Calculated properties

LDA run on hexagonal silicon carbide (SiC) (P63/mmc), uniaxial strain ε = +2% along [11-20] finished: calculated band gap = 0.00 eV [measured: unstrained SiC (4H, P63mc): band gap 3.23 eV (approximate)]